Computed values

formula & symmetry & theory & volume [Å³/atom] \\
\hline
Ti$_7$AgGa$_2$ & P4/mmm & PBEsol & 15.8 \\
Sr$_4$As$_2$S & I-42d & r2SCAN+rVV10 & 28.8 \\